DFT results

r2SCAN meta-GGA run on YTiIr2Al (I-4m2), (100) surface, 8.0 Å film finished: surface energy σ = 1.74 J/m^2
DFT (PBEsol) run on HgZn4Te5 (I-4m2), (100) surface, 4.4 Å film finished: surface energy σ = 0.25 J/m^2
HSE06 hybrid DFT run on (001) As1 Bi1 S3 surface (Pnma), 6.5 Å thick layer finished: surface energy σ = 0.15 J/m^2
PET-MAD-S 1.6 (machine-learned potential) run on Y2Pt4InAl (P-3m1), (10-10) surface, 11.5 Å film finished: surface energy σ = 1.77 J/m^2
PBEsol+D3(BJ) run on (110) Au1 Sn1 surface (Pm-3m), 12.3 Å thick layer (remark: doubtful: it includes the strain energy of another functional's geometry) finished: surface energy σ = 1.12 J/m^2
PET-MAD-S 1.6 (machine-learned potential) run on (010) Ge1 Rh1 Zr1 surface (Pnma), 4.0 Å thick layer finished: surface energy σ = 2.00 J/m^2
DFT (PBEsol) run on (11-20) Cu1 Ni2 Ru1 surface (P-6m2), 7.7 Å thick layer finished: surface energy σ = 2.69 J/m^2
WC run on (101) Ir2 Rh1 surface (I4/mmm), 10.5 Å thick layer (remark: doubtful: it includes the strain energy of another functional's geometry) finished: surface energy σ = 2.98 J/m^2
SevenNet-0 (machine-learned potential) run on (10-10) As2 Rh1 Sc6 surface (P-62m), 6.3 Å thick layer finished: surface energy σ = 0.85 J/m^2
SOGGA run on (11-20) Ag1 Al6 Ni1 Pt2 surface (P3m1), 6.3 Å thick layer (remark: doubtful: it includes the strain energy of another functional's geometry) finished: surface energy σ = 1.61 J/m^2
DFT (PBEsol) run on BeAs2 (P21/c), (001) surface, 11.0 Å film finished: surface energy σ = 0.96 J/m^2
DFT (PBEsol) run on LaZn2As2 (P-3m1), (10-11) surface, 9.7 Å film finished: surface energy σ = 0.56 J/m^2
DFT (PBEsol) run on Cs3Rb2I5 (C2/m), (100) surface, 15.3 Å film finished: surface energy σ = 0.22 J/m^2
DFT (PBEsol) run on (11-20) O1 Sc1 surface (R-3m), 13.1 Å thick layer finished: surface energy σ = 1.17 J/m^2
DFT (PBEsol) run on SmCuSb2 (P4/nmm), (100) surface, 4.3 Å film finished: surface energy σ = 0.75 J/m^2
vdW-DF3-opt1 run on (010) Co1 Ni1 Zr2 surface (P2_1/m), 8.0 Å thick layer (remark: doubtful: it includes the strain energy of another functional's geometry) finished: surface energy σ = 2.18 J/m^2
PET-MAD-S 1.6 (machine-learned potential) run on AgF3 (Pnma), (001) surface, 8.4 Å film finished: surface energy σ = 0.43 J/m^2
DFT-LDA run on (100) Cu2 O5 Y2 surface (C2/m), 22.9 Å thick layer (remark: doubtful: it includes the strain energy of another functional's geometry) finished: surface energy σ = 0.95 J/m^2
HSE06 hybrid DFT run on (010) Cl1 Cs1 O2 Rb1 surface (Cm), 7.3 Å thick layer (remark: doubtful: it includes the strain energy of another functional's geometry) finished: surface energy σ = 0.14 J/m^2
r2SCAN meta-GGA run on (010) Ag2 Si1 Te3 surface (Imm2), 19.4 Å thick layer finished: surface energy σ = 0.19 J/m^2
WC run on (10-11) Cu1 Pd2 Sn4 surface (R-3m), 11.0 Å thick layer (remark: doubtful: it includes the strain energy of another functional's geometry) finished: surface energy σ = 0.77 J/m^2
DFT (PBEsol) run on Au3InGaSb (P21/m), (100) surface, 7.7 Å film finished: surface energy σ = 0.80 J/m^2
vdW-DF2 run on (110) Nb1 V4 W5 surface (P4/mmm), 8.7 Å thick layer (remark: doubtful: it includes the strain energy of another functional's geometry) finished: surface energy σ = 2.29 J/m^2
r2SCAN meta-GGA run on (11-20) As2 Ti1 Zr1 surface (P6_3mc), 5.5 Å thick layer finished: surface energy σ = 1.49 J/m^2